| formula | space group | system | theory | remark | result |
|---|---|---|---|---|---|
| (110)-oriented orthorhombic Ca2LaRh surface | Cmcm | 7.5 Å thick | HSE06 | doubtful: it includes the strain energy of another functional's geometry | surface energy 0.75 J/m2 |
| triclinic Zn2In2GaGe | P1 | - | r2SCAN | - | electronic DOS in a window of about ±0.4 eV centered on the Fermi energy 0.330 states/eV per atom |
| triclinic Ga8Se3S5 | P1 | neutral gallium vacancy (site 1 of 8), supercell of 32 atoms | HSE06+D3(BJ) | doubtful | total spin moment per cell 1 μ_B |
| Nb5Se4 | I4/m | Pb substituting for Nb (7-fold site), 1 in 15 | SG4 | - | electronic DOS in a window of about ±0.4 eV centered on the Fermi energy 0.528 states/eV per atom |
| hexagonal Ti5In3 | P63/mcm | cadmium on the indium site, 1/12 substitution | HSE06 | doubtful: it includes the strain energy of another functional's geometry | substitution energy E_sub 1.05 eV |
| orthorhombic Cu2NiIn | Cmcm | - | SevenNet-l3i5 (machine-learned potential) | - | formation energy from the elements -0.05 eV atom⁻¹ |
| (010)-oriented orthorhombic CsC surface | Pnma | 9.8 Å thick | r2SCAN | doubtful: the cells may differ in a second way, such as a distortion that only some of them made, so their differences needn't come from the stated change | surface energy 0.22 J/m2 |
| (10-10)-oriented trigonal MnNi3Ga2 surface | P-3m1 | 10.5 Å thick | LDA | doubtful: it includes the strain energy of another functional's geometry | surface energy 2.17 J/m2 |
| AgSbTe2 | P-3m1 | neutral Ag-on-Sb antisite (site 2 of 2), 36-atom cell, from the pure elements | PBEsol | - | energy of formation -0.20 eV |
| cubic Pd3In | Pm-3m | cobalt on the palladium site, 1/24 substitution | PBEsol | - | unit-cell parameter a 3.963 Å; average of the 12 shortest interatomic distances from the doping site 2.768 Å; relative change in volume per atom -0.554 % |
| Cs2PbPdCl6 | Fm-3m | - | HSE06 | - | electronic DOS in a window of about ±0.4 eV centered on the Fermi energy 0.332 states/eV per atom |
| monoclinic La4BiAs2Se | P2/m | - | r2SCAN | - | unit-cell parameter a 7.684 Å; lattice parameter b 4.445 Å; lattice constant c 7.748 Å |
| (010)-oriented orthorhombic Pd5Sn surface | Cmmm | 11.4 Å thick | HSE06 | - | calculated bandgap 0.00 eV |
| (101)-oriented tetragonal Mg2Rh2Zn surface | P4/mbm | 13.2 Å thick | r2SCAN | doubtful | electronic DOS in a window of about ±0.2 eV centered on the Fermi energy 0.499 states/eV per atom |
| Cu8Al3 | C2/m | (100) surface, 4.0 Å film | r2SCAN+D3(BJ) | - | workfunction 4.48 eV |
| monoclinic W3VS4Se4 | Cm | neutral sulfur-on-selenium antisite (site 4 of 4), supercell of 24 atoms | GFN1-xTB (tight binding) | doubtful: it relaxed to a cell whose proportions differ from the given one's by over 8% | electronic DOS in a window of about ±0.4 eV centered on the Fermi energy 0.397 states/eV per atom |
| trigonal W2MoVTe8 | P3m1 | neutral vanadium-on-tungsten antisite (site 1 of 2), 36-atom supercell, referenced to the pure elements | r2SCAN | doubtful: it includes the strain energy of another functional's geometry | energy of formation -0.62 eV |
| orthorhombic TaSi3C4 | Amm2 | niobium on the tantalum site, 1/4 substitution | r2SCAN | - | substitution energy E_sub 0.13 eV |
| (110)-oriented tetragonal Ir5Co4 surface | I4/mmm | 11.0 Å thick | PET-OMat-S (machine-learned potential) | not the ground state | surface energy 2.66 J/m2 |
| (11-20)-oriented rhombohedral In3GaTe4 surface | R-3m | 8.6 Å thick | r2SCAN | - | average nearest-neighbor distance 2.857 Å; film thickness (nucleus to nucleus) 7.103 Å; shortest interatomic distance 2.669 Å |
| MgY2CoC | P4/mmm | - | AM05 | - | electronic DOS in a window of about ±0.4 eV centered on the Fermi energy 0.625 states/eV per atom |
| K6ZnCdH10 | I-42m | - | PBEsol | - | formation energy from the elements -0.22 eV atom⁻¹ |
| (010)-oriented monoclinic CaHOAt surface | C2/m | 10.4 Å thick | HSE06 | - | surface energy 0.27 J/m2 |
| Ta | Im-3m | (001) surface, 11.5 Å film | HSE06 | - | electronic DOS in a window of about ±0.2 eV centered on the Fermi energy 0.721 states/eV per atom |